Simulation summary

At the r2SCAN level, La₂Ni₄PdSb₃ [P4̄m2] shows a Pd 4d PDOS per atom integrated over occupied states of 9.4, an occupied Pd 4d band center relative to the Fermi level of -2.78 eV, a Sb 5s PDOS per atom integrated over occupied states of 1.5, an occupied Sb 5s band center relative to the Fermi level of -10.11 eV, a Sb 5p PDOS per atom integrated over occupied states of 3.6 and an occupied Sb 5p band center relative to the Fermi level of -3.62 eV.
According to r²SCAN+rVV10, Ca12P6N [R-3] has a P 3p PDOS per atom integrated over occupied states of 4.9, an occupied P 3p band center relative to the Fermi level of -2.93 eV, a N 2p PDOS per atom integrated over occupied states of 4.9 and an occupied N 2p band center relative to the Fermi level of -3.06 eV.
According to r2SCAN, Na₂Pb(BO₃)₂ [R3̄] has a Pb 6s PDOS per atom integrated over occupied states of 0.9, a band center ε_6s − E_VBM of occupied Pb states of -7.48 eV, a Pb 6p PDOS per atom integrated over occupied states of 0.9, a band center ε_6p − E_VBM of occupied Pb states of -4.31 eV, a B 2p PDOS per atom integrated over occupied states of 1.0 and a band center ε_2p − E_VBM of occupied B states of -4.07 eV.
At the r2SCAN level, In₆AsO₁₂ [R3̄] shows an As 4p PDOS per atom integrated over occupied states of 1.2, an occupied As 4p band center relative to the Fermi level of -4.97 eV, an O 2p PDOS per atom integrated over occupied states of 4.9 and an occupied O 2p band center relative to the Fermi level of -2.13 eV.
At the r²SCAN+rVV10 level, CuAs₇PS₇Br [P2₁/c] shows a S 3p PDOS per atom integrated over occupied states of 4.4, a Br 4p PDOS per atom integrated over occupied states of 5.5 and a band center ε_4p − E_VBM of occupied Br states of -2.16 eV.
According to r2SCAN, Ho₅Co₄Si₁₄ [P2₁/c] has a Ho 5d PDOS per atom integrated over occupied states of 2.4, an occupied Ho 5d band center relative to the Fermi level of -3.08 eV, a Co 3d PDOS per atom integrated over occupied states of 8.0, an occupied Co 3d band center relative to the Fermi level of -2.19 eV, a Si 3p PDOS per atom integrated over occupied states of 2.8 and an occupied Si 3p band center relative to the Fermi level of -3.78 eV.
At the r²SCAN+rVV10 level, C18H12O6Si [P-1] shows a H 1s PDOS per atom integrated over occupied states of 0.7, a band center ε_1s − E_VBM of occupied H states of -5.10 eV, a Si 3p PDOS per atom integrated over occupied states of 1.9, a band center ε_3p − E_VBM of occupied Si states of -3.03 eV, a C 2p PDOS per atom integrated over occupied states of 2.7 and a band center ε_2p − E_VBM of occupied C states of -4.05 eV.
According to r²SCAN+U, CoGeO3 [C2/c] has a Co 3d PDOS per atom integrated over occupied states of 7.2, a band center ε_3d − E_VBM of occupied Co states of -2.56 eV, a Ge 4s PDOS per atom integrated over occupied states of 0.5, a band center ε_4s − E_VBM of occupied Ge states of -8.55 eV, a Ge 4p PDOS per atom integrated over occupied states of 1.0 and a band center ε_4p − E_VBM of occupied Ge states of -5.48 eV.
At the r2SCAN level, CaYRhGe₂ [C2/m] shows an Y 4d PDOS per atom integrated over occupied states of 2.1, an occupied Y 4d band center relative to the Fermi level of -2.49 eV, a Rh 4d PDOS per atom integrated over occupied states of 8.4, an occupied Rh 4d band center relative to the Fermi level of -2.71 eV, a Ge 4s PDOS per atom integrated over occupied states of 1.4 and an occupied Ge 4s band center relative to the Fermi level of -8.74 eV.
At the r²SCAN+U level, InNp₂F₈ [C2/m] shows a Np 5f PDOS per atom integrated over occupied states of 3.8, a band center ε_5f − E_VBM of occupied Np states of -1.34 eV, a F 2p PDOS per atom integrated over occupied states of 5.5 and a band center ε_2p − E_VBM of occupied F states of -5.45 eV.
According to r²SCAN+rVV10, BaAg2HfS4 [I222] has an Ag 4d PDOS per atom integrated over occupied states of 9.8, a band center ε_4d − E_VBM of occupied Ag states of -4.41 eV, a Ba 5p PDOS per atom integrated over occupied states of 6.0, a band center ε_5p − E_VBM of occupied Ba states of -13.56 eV, a Hf 5d PDOS per atom integrated over occupied states of 2.7 and a S 3p PDOS per atom integrated over occupied states of 4.9.
At the r2SCAN level, CaAl₂TeO₆ [C2/c] shows an O 2p PDOS per atom integrated over occupied states of 5.2 and a band center ε_2p − E_VBM of occupied O states of -2.62 eV.